Within PBEsol ΔSCF on r2SCAN+rVV10 geometries, a surface Al atom (bonded to 8 Al, and to C of the adsorbate; level with the adsorbate-free surface's top heavy atom; one of 2 alike) beside the adsorbed product of the step Co(C5H5)(CO)* → Co(C5H5)* + CO* (earlier: CoCp(CO)2 dissociates at its bond to CO) on clean Al(111) (coverage 0.91 per nm²) (remark: its lab check passed, but had no case like this; the product may have lower forms) is found to have an Al 2p3/2 core-level binding energy (CLBE, Fermi-level reference, aligned to one measured peak) of 72.58 eV and an aluminum 2p3/2 core-electron binding energy shift (ΔCEBE) from the same level in the substrate of -0.06 eV.
The etch reaction SrF2(s) + TMEDA(g) → SrF2(TMEDA)(g) (TMEDA = tetramethylethylenediamine) of bulk crystalline SrF$_{2}$ in Fm-3m was studied in r2SCAN+rVV10, where its overall reaction energy per atom removed equals 3.10 eV.
Within HSE06 (partly with r2SCAN force constants) + T-matrix and Boltzmann transport, F at the C position (F$_\text{C}$) in β-SiC (charge +2, 1 unpaired electron, no free-carrier scattering, 1e20 defects/cm³) (remark: the same calculation in r2SCAN missed its lab check on dopants that give free carriers; the defect's scattering is probably a little low; leaves out scattering by the defect's spin or reorientation; may not be converged in the phonon mesh; from a small supercell, whose images affect the defect strongly; rough, as an atom is too loosely held to be harmonic) is found to have a k$_{L}$ (T = 200 K) of 222 W/m·K, a k$_{L}$ (T = 400 K) of 157 W/m·K and a k$_{L}$ (T = 600 K) of 120 W/m·K.
Tc on Al's site in wurtzite AlN in P63mc (net spin 4 μB at charge 0 and 5 μB at charge -1, in a metastable form at charge 0) was studied in DFT-HSE06 (remark: such values missed their lab check), where its luminescence band width at 0 K for capture of an electron by the defect with charge 0 equals 0.53 eV and its luminescence band width at 0 K for capture of a hole by the defect with charge -1 equals 0.51 eV.
Within ωB97M-V//ωB97X-D3(BJ), the gas-phase abstraction Cu(hfac)(vtms) + CH3 → Cu(Si(CH2)(CH3)2(CHCH2))(hfac) + CH4 (hfac: hexafluoroacetylacetonate, vtms: vinyltrimethylsilane, SiC5H12) is found to have a ratio of the Eckart tunneling-corrected to the uncorrected rate constant for the highest TS at 100 °C of 14, a ratio of the Eckart tunneling-corrected to the uncorrected rate constant for the highest TS at 200 °C of 4.7, a ratio of the Eckart tunneling-corrected to the uncorrected rate constant for the highest TS at 300 °C of 2.8 and a ratio of the Eckart tunneling-corrected to the uncorrected rate constant for the highest TS at 400 °C of 2.1.
The vacancy–H complex (V$_\text{Al}$–H$_\text{i}$) in zinc-blende AlAs in F$\bar{4}$3m, cubic (charge 0, C3v symmetry, local vibrational mode: the highest of 2, mainly a stretch of As-H) was studied in PBEsol at r2SCAN's lattice (remark: the ground state's spin is unsure), where its harmonic vibrational frequency (64-site supercell, single k-point) equals 2029 cm⁻¹.
Within r2SCAN+rVV10, the reaction O-H* + (O)2GaEt* → (O)3Ga* + C2H6 (later ligand exchange; following O-H* + GaEt3 → O-GaEt2* + C2H6 and then O-H* + O-GaEt2* → (O)2GaEt* + C2H6; the grafted Ga is bonded to two O and one OH of the surface) on hydroxylated α-Al$_{2}$O$_{3}$(0001) slab carrying 15.3 bridging OH groups per square nanometre (1.37 nm² cell) (remark: charges from the smooth valence density) is found to have a Bader partial charge q of the O reaction center in the transition state of -1.45 e, a Bader partial charge q of the H reaction center in the transition state of 0.43 e, a Bader partial charge q of the Ga reaction center in the transition state of 1.83 e and a Bader partial charge q of the C reaction center in the transition state of -0.42 e.
Within DFT (LDA), w-ZnS:Cd with Cd at 33.3% of cation sites (stress-free, one quasi-random Zn32Cd16S48 cell) (remark: not checked against measurements) is found to have an electromechanical coupling coefficient k_t² of 0.8 %.
Within DFT-HSE06, an interstitial Pd atom (Pd$_\text{i}$) in cubic Mg$_{3}$CdTe$_{4}$ in P$\bar{4}$3m, cubic (an ordered alloy) (remark: a lower state may be missing; this method missed its lab check on levels) is found to have a luminescence band width at 300 K for capture of an electron by the defect with charge +1 of 0.29 eV.
Within DFT-PBEsol, the band of the C-C stretch of CH3 bonded to C (mixed with the N-C stretch of CH3 bonded to N; the higher in wavenumber of 2 such; one mode per cell) at the reacting site before the step (O)2Hf(NEtMe)2* + H2O → (O)2Hf(NEtMe)(OH)* + HNEtMe (earlier: Hf(NEtMe)4 binds at O-H and loses NEtMe as HNEtMe, then the grafted group loses NEtMe as HNEtMe to another O-H) on amorphous SiO2 with 4.1 OH per nm² (1.5 nm² cell) (remark: such values missed their lab check in r2SCAN+rVV10; one small patch, and a learned potential made the glass) is found to have an ω$_{harm}$ of 1031 cm⁻¹.
An O atom (bonded to O, and to 2 Ga of the surface) of intact adsorbed O3 on bare, unpassivated (110) GaAs (coverage 0.74 per nm²) was studied in r2SCAN ΔSCF on r2SCAN+rVV10 geometries (remark: its lab check passed, but had no case like this; at best metastable, as a reacted form is lower; a bond of the surface opens; less sure, as electrons probably drifted into a level that the hole pulls down), where its O 1s binding energy (referenced to the vacuum level of the adsorbate-free surface, calibrated to one measured line) equals 536.65 eV.
Within r2SCAN+rVV10, a free-standing (100) film of 8 cation layers cut from tetragonal (P42/nmc) Hf0.5Zr0.5O2 (indexed on a 3.6 × 3.6 × 5.2 Å cell, Hf and Zr in alternate planes, with 3 HF taken up on each face per 37 Å² cell) (remark: not checked against measurements; it may have no barrier to the lower form; sensitive to the arrangement of H; only metastable) is found to have an unsigned vacuum potential jump ΔV$_{vac}$ between opposite faces of 0.51 eV.
A C atom (bonded to H, 2 C and Ru; C-C 1.42 to 1.43 Å, C-Ru 2.13 Å; one of 7 alike) of intact adsorbed RuCp2 on bare, unpassivated (10$\bar{1}$0) GaN (coverage 1.01 per nm²) was studied in HSE06 ΔSCF on r2SCAN+rVV10 geometries (remark: not checked against measurements; partly dissociated, with a bond stretched by over 18%), where its core-level C 1s binding-energy shift (relative to C bonded to H, 2 C and Ru in gaseous RuCp2) equals -0.38 eV.
Within rev-vdW-DF2, the band of the Si-N stretch of NH2 bonded to Si (mixed with the motion of the slab's own bonds; 5 modes per cell) at the reacting site before the step N-H* + Hf(NMe2)4 → N-Hf(NMe2)3* + HNMe2 on β-Si3N4(0001) with 6.0 NH2 and 6.0 NH per nm² (1.5 nm² cell) (remark: not checked against measurements) is found to have a surface-normal component of the infrared intensity per cell of 100 km/mol.
Within r2SCAN+rVV10, SiMe3(NHSiMe3) adsorbed on hydroxylated monoclinic HfO2(001), with 7.6 bridging OH per nm² (coverage 0.95 per nm², intact) is found to have a shortest bond from adsorbate H to surface Hf of 2.75 Å, a closest H···N hydrogen-bonding contact, surface O-H as donor of 1.95 Å and a largest N-H bond length change, adsorbed minus free molecule of 0.014 Å.
Within rev-vdW-DF2, the sublimation Zn2(C7H14NS2)4(s) → Zn2(C7H14NS2)4(g) (C7H14NS2 has SMILES CCCCN(CC)C(=S)[S-]) (molecular crystal, space group Pbca, 4 formula units per primitive cell, an ordered model of a disordered crystal) (remark: this method missed its lab check on differences between like compounds; this functional's sublimation energies depend on the pseudopotentials) is found to have a static-lattice sublimation energy of 272.7 kJ/mol, an approximate solid-to-gas enthalpy change at 298 K (static energy change − 2RT) of 267.7 kJ/mol, an intermolecular cohesive energy (molecules fixed in their crystal conformation) of 295.1 kJ/mol and a negative of the intramolecular strain energy in the crystal of -22.4 kJ/mol.